First-principles data

At the r²SCAN level, C impurity at the Σ9 (114)[1-10] symmetric tilt grain boundary in body-centered cubic Mo (one solute atom per 0.84 nm²) (remark: not checked against measurements) shows a free-surface segregation energy from an interstitial site in bulk Mo (negative if bound) (solute left where the cleavage finds it) of -2.24 eV.